Computed values

Compound	System	Functional	Remark	Electronic contribution to the reaction energy [eV]	Gibbs reaction energy at 200 °C, all gases at 1 bar each [eV]	Gibbs reaction energy at 300 °C, all gases at 1 bar each [eV]	Gibbs reaction energy at 400 °C, all gases at 1 bar each [eV]
reaction NiCp(NO)(g) + 5 O2(g) → Ni(s) + 5 CO2(g) + 3/2 H2(g) + 1/2 N2(g) + H2O(g)	-	rev-vdW-DF2	this method missed its lab check, putting depositions too far uphill	-22.68	-23.88	-24.10	-24.33
reaction ScCp3(g) + 9/2 SiH2I2(g) → ScSi(s) + 7/2 SiI2(g) + 15/2 C2H2(g) + 9/2 H2(g) + 2 I(g)	-	RPBE//rev-vdW-DF2	this method missed its lab check, putting depositions too far uphill	22.81	13.36	11.59	9.81
the reaction Co(iPr-amd)2(g) + Si2Cl6(g) → CoSi2(s) + 6 C2H4(g) + 4 HCN(g) + 6 HCl(g)	iPr-amd: N,N'-diisopropylacetamidinate	r2SCAN+rVV10//rev-vdW-DF2	this method missed its lab check, putting depositions too far uphill	16.76	4.93	2.78	0.65
deposition of solid Ru from gaseous Ru(CH<sub>2</sub>CHCHCH<sub>2</sub>)(CO)<sub>3</sub> and HCHO by Ru(CH<sub>2</sub>CHCHCH<sub>2</sub>)(CO)<sub>3</sub> + 4 HCHO → Ru + 2 C<sub>2</sub>H<sub>2</sub> + 7 CO + 5 H<sub>2</sub>, with all other species gaseous	-	rev-vdW-DF2	this method missed its lab check, putting depositions too far uphill	8.67	1.58	0.35	-0.88